DFT results

Ag3B2 [P-3]; r2SCAN meta-GGA; ρ 8.20 g/cc; formation energy with respect to competing phases 228 meV per atom; cohesive energy Ec 3.97 eV per atom; total DOS at the Fermi energy 0.16 per eV per atom
Sr2TiSiO6 [P21/c]; r²SCAN+rVV10; ρ 4.32 g/cc; formation energy with respect to competing phases 80 meV per atom; cohesive energy Ec 6.41 eV per atom
TiMgLiSbO₆ [R3]; r²SCAN+U; ρ 4.61 g/cc; formation energy with respect to competing phases 25 meV per atom
VCu₂O₅ [C2/c]; r2SCAN meta-GGA; ρ 4.62 g/cc; formation energy with respect to competing phases 57 meV per atom; cohesive energy Ec 4.77 eV per atom; total DOS at the Fermi energy 0.09 per eV per atom
RhAcS₃ [Pnma]; r²SCAN+rVV10; ρ 6.90 g/cc; formation energy with respect to competing phases 11 meV per atom; cohesive energy Ec 5.37 eV per atom
MgCu₄O₃ [P-1]; r2SCAN meta-GGA; ρ 5.75 g/cc; cohesive energy Ec 4.16 eV per atom
CaAg3VO4 [P-1], no spin; r²SCAN+U; ρ 6.28 g/cc; total DOS at the Fermi energy 0.059 per eV per atom
Li₅N [C2/m]; r2SCAN meta-GGA; ρ 0.83 g/cc; formation energy with respect to competing phases 70 meV per atom; cohesive energy Ec 2.34 eV per atom; total DOS at the Fermi energy 0.18 per eV per atom
Cu2RuWO6 [I4/mmm]; r2SCAN meta-GGA; ρ 6.88 g/cc; formation energy with respect to competing phases 284 meV per atom; cohesive energy Ec 5.06 eV per atom; total DOS at the Fermi energy 0.23 per eV per atom
ZrAg3Si [Cmcm]; r2SCAN meta-GGA; ρ 8.23 g/cc; formation energy with respect to competing phases 238 meV per atom; cohesive energy Ec 3.95 eV per atom; total DOS at the Fermi energy 0.48 per eV per atom
CdCu₂SiSeS₃ [Cm]; r2SCAN meta-GGA; ρ 4.63 g/cc; formation energy with respect to competing phases 14 meV per atom; cohesive energy Ec 3.71 eV per atom
NbAl₃O₆ [Cmcm]; r2SCAN meta-GGA; ρ 4.52 g/cc; formation energy with respect to competing phases 53 meV per atom; cohesive energy Ec 6.50 eV per atom
triphosphorus pentanitride [Cmc2₁], non-spin-polarized; r²SCAN+rVV10; ρ 3.12 g/cc; cohesive energy Ec 4.63 eV per atom [experiment: P3N5 (phase not stated): density 2.77 g/cm³ (crystal or theoretical maximum density)]
GaSb₃O₆ [Cc], non-spin-polarized; r²SCAN+U+rVV10; ρ 5.87 g/cc
Cu6InP3 [Imm2]; r²SCAN+rVV10; ρ 6.79 g/cc; formation energy with respect to competing phases 155 meV per atom; cohesive energy Ec 3.79 eV per atom; total DOS at the Fermi energy 0.17 per eV per atom
Sb₂O [R-3m]; r²SCAN+rVV10; ρ 4.94 g/cc; formation energy with respect to competing phases 458 meV per atom; cohesive energy Ec 3.13 eV per atom; total DOS at the Fermi energy 0.13 per eV per atom
AgInSe₂O₈ [C2/m]; r2SCAN meta-GGA; ρ 4.82 g/cc; formation energy with respect to competing phases 1 meV per atom; cohesive energy Ec 3.64 eV per atom
In₃N [R-3c]; r2SCAN meta-GGA; ρ 7.61 g/cc; formation energy with respect to competing phases 367 meV per atom; cohesive energy Ec 2.68 eV per atom; total DOS at the Fermi energy 0.41 per eV per atom
antiperovskite HgMn₃N [Pm-3m]; r2SCAN meta-GGA; ρ 9.14 g/cc; formation energy with respect to competing phases -28 meV per atom; cohesive energy Ec 3.32 eV per atom; total DOS at the Fermi energy 0.52 per eV per atom
GeRuO₄ [P2₁/c]; r²SCAN+U; ρ 6.59 g/cc; formation energy with respect to competing phases -12 meV per atom
AlIrHfMg [F-43m]; r2SCAN meta-GGA; ρ 10.80 g/cc; formation energy with respect to competing phases 53 meV per atom; cohesive energy Ec 5.43 eV per atom
Pt₃CaP₂F₂ [Pc]; r2SCAN meta-GGA; ρ 9.61 g/cc; formation energy with respect to competing phases 351 meV per atom; cohesive energy Ec 5.04 eV per atom; total DOS at the Fermi energy 0.36 per eV per atom
IrSc₂SrO₆ [P2₁]; r2SCAN meta-GGA; ρ 6.56 g/cc; formation energy with respect to competing phases 128 meV per atom; cohesive energy Ec 6.15 eV per atom
GaCo₄Mn₂ [P4mm]; r2SCAN meta-GGA; ρ 8.48 g/cc; formation energy with respect to competing phases 11 meV per atom; cohesive energy Ec 4.21 eV per atom; total DOS at the Fermi energy 0.60 per eV per atom
Ta₇C [C2/m]; r2SCAN meta-GGA; ρ 16.01 g/cc; formation energy with respect to competing phases 82 meV per atom; cohesive energy Ec 8.10 eV per atom; total DOS at the Fermi energy 0.89 per eV per atom
AlLaSr₂O₅ [Pbcm]; r2SCAN meta-GGA; ρ 5.39 g/cc; cohesive energy Ec 6.14 eV per atom
niobium monoselenide [Pnma]; r²SCAN+rVV10; ρ 6.62 g/cc; formation energy with respect to competing phases 44 meV per atom; cohesive energy Ec 5.60 eV per atom; total DOS at the Fermi energy 0.27 per eV per atom
Co4RhPt [C2]; r2SCAN meta-GGA; ρ 12.07 g/cc; formation energy with respect to competing phases 56 meV per atom; cohesive energy Ec 5.04 eV per atom; total DOS at the Fermi energy 0.82 per eV per atom
ZnSiSb2 [R3m]; r²SCAN+D4; ρ 5.11 g/cc; formation energy with respect to competing phases 124 meV per atom; total DOS at the Fermi energy 0.17 per eV per atom
TiZn₂Sr₂N₄ [Pbcn]; r2SCAN meta-GGA; ρ 5.33 g/cc; formation energy with respect to competing phases 70 meV per atom; cohesive energy Ec 4.26 eV per atom
Pt₃Y₂Si [R-3m]; r2SCAN meta-GGA; ρ 12.17 g/cc; formation energy with respect to competing phases 109 meV per atom; cohesive energy Ec 6.19 eV per atom; total DOS at the Fermi energy 0.34 per eV per atom
NbZrBaSe₅ [P-1]; r2SCAN meta-GGA; ρ 5.09 g/cc; formation energy with respect to competing phases 34 meV per atom